Computed values

Within HSE06, Ir on Al's site in In3AlAs4 (P-43m) (an ordered alloy) is found to have an emission width at 300 K (hole capture at charge 0) of 0.21 eV.

an intermediate of the gas-phase reaction Ru(C2H5)Cp(CO)2 + Si(OH)(CH3)(OSiH3)2 → Ru(OSi(CH3)(OSiH3)2)Cp(CO)2 + C2H6 (singlet, in which the incoming O or N is bound to a CO's carbon, off the path; second reactant: a molecular model of a silanol beside a methyl; surface modeled: a low-k organosilicate) was studied in ωB97X-D3(BJ), where its H-C distance (bond that the reaction forms) equals 1.15 Å and its H-C Mayer bond order (bond that the reaction forms) equals 0.78.

Within optB88-vdW//rev-vdW-DF2, the reaction Rh(CH2CHCH2)(CO)2* → Rh(CH2CCH2)(CO)2* + H* on Si-terminated MnP-type RhSi(011) (axes b < a < c) precovered with 3.8 CH2CHCH2 per nm² (A = 1.58 nm²) (remark: the same calculation in rev-vdW-DF2 missed its lab check on clean surfaces' barriers; the layer has a lower arrangement that the search missed; the surface itself rearranges; the barrier may be too low, as DFT didn't follow the whole path) is found to have an activation barrier from the adsorbed reactant of 1.50 eV and an energy of the transition state less that on the clean surface, both relative to the gas of 0.79 eV.

The band of the O-H stretch of hydrogen-bonded OH bonded to Hf and Si (one mode per cell) at the reacting site before the step O-HfCl3* + iPrOH → O-HfCl2(OiPr)* + HCl (earlier: HfCl4 binds at O-H and loses Cl as HCl) on α-cristobalite SiO2(101) surface with 4.9 single silanol groups per nm² (simulation cell of 1.6 nm²) was studied in PBEsol (remark: such values missed their lab check in r2SCAN+rVV10), where its harmonic wavenumber equals 3267 cm-1.

Within r2SCAN, Au grain-boundary self-diffusion along the Σ9(114)[1-10] symmetric tilt boundary of fcc Au (remark: this method missed its lab check) is found to have a migration barrier of the Au vacancy (along [1-10]) of 0.18 eV, a migration barrier of the Au vacancy (along [22-1]) of 0.34 eV and a migration barrier of the Au self-interstitial (along [1-10]) of 0.04 eV.

Within r2SCAN, an O atom (bonded to 1 In, 1 Ga and 1 Zn; 3.01 Å from the defect) at an O vacancy holding one H (charge +1; as H on metal; the missing O was bonded to 1 Ga and 2 Zn; nearest metals Ga at 1.8 Å, Zn at 1.9 Å, Zn at 2.1 Å, Zn at 2.9 Å and Ga at 3.3 Å) in amorphous InGaZnO_x (In/Ga/Zn molar ratio 2/1/3) (remark: not checked against measurements; a learned potential made the glass; without the cell's charged background, about 0.2 eV higher per unit of positive charge; with the core hole its sign may differ) is found to have an initial-state O 1s binding-energy shift (relative to its element's mean in the defect-free film) of -0.24 eV and an initial-state O 1s binding-energy shift (relative to the same atom without the defect) of -0.02 eV.

Pd on As's site in As2Se3 (C2/m) (on the 4i site with 3 Se neighbours at a mean 2.47 Å, in the growth that favours it most, with chemical potentials relative to the elements of -0.9 eV for Pd and -0.25 eV for As) was studied in r2SCAN+rVV10 with HSE06 band edges (remark: not checked against measurements), where its formation energy with Fermi level at valence band top (charge +1) equals 0.72 eV, its formation energy with Fermi level at valence band top (charge -1) equals 1.50 eV, its formation energy with Fermi level at valence band top (charge -2) equals 2.05 eV, its formation energy with Fermi level at valence band top (charge -3) equals 2.69 eV and its formation energy with Fermi level in mid gap equals 0.97 eV.

The Be-F pair (Be(Si)–F(i)) in 4H-silicon carbide (4H polytype, charge 0, spin 1/2, on the hexagonal site of Si, about Cs symmetry, nucleus: Si with 4 C at 1.88 to 1.89 Å, 4.54 Å from the atom with the most spin) was studied in PBEsol on HSE06 geometries, where its net spin on the atom (in its Voronoi cell) equals 0.009 electrons.

Ca substituting for Mg (CaMg) in MgZnO2 (Pmc21) (alloy with ordered site occupancies, growth conditions best suited to forming the defect, μ_Ca − μ_Ca(elemental) = -5.31 eV, μ_Mg − μ_Mg(elemental) = -4.85 eV) was studied in r2SCAN with HSE06 band edges (remark: the host itself is unstable; the chemical potentials are unsure; not checked against measurements), where its formation energy with Fermi level at valence band top (charge +1) equals 0.18 eV, its formation energy with Fermi level at valence band top (charge 0) equals 0.48 eV and its formation energy with Fermi level in mid gap equals 0.48 eV.

A C atom (bonded to 3 H and Al, and to Hf of the surface) of intact adsorbed AlHMe2 on hydroxylated monoclinic HfO2(-111) surface (2.3 terminal OH/nm², 2.3 bridging OH/nm²) (at a coverage of 0.76/nm²) was studied in PBEsol ΔSCF on r2SCAN+rVV10 geometries (remark: its lab check passed, but had no case like this; a bond of the surface opens), where its core-level C 1s binding energy (from the vacuum level of the adsorbate-free surface, calibrated to one measured line) equals 288.32 eV.

The Al-N pair (AlZr–NO) in m-zirconia (charge +3, spin 1/2, on the O site with 3 Zr at a mean 2.09 Å, about C1 symmetry, nucleus: Zr with 6 O at 2.01 to 2.28 Å and 1 N at 2.86 Å, 2.86 Å from the atom with the most spin) was studied in DD-PBE0 on HSE06 geometries, where its quadrupole coupling eQVzz/h of ⁹¹Zr equals 57.2 MHz and its net spin on the atom (in its Voronoi cell) equals 0.015 electrons.

A surface Zn atom (bonded to 3 O, and to S of the adsorbate; 0.1 Å above the adsorbate-free surface's top heavy atom; Zn-O 1.91 to 2.01 Å, Zn-adsorbate S 2.43 Å) beside reacted H2S (split into SH (on Zn) and H (on O)) on clean (10-10) surface of wurtzite ZnO (at a coverage of 0.75/nm²) was studied in PBEsol ΔSCF on r2SCAN+rVV10 geometries (remark: its lab check passed, but had no case like this; other products may be lower), where its core-level Zn 2p3/2 binding-energy shift (relative to the substrate's own line) equals 0.23 eV.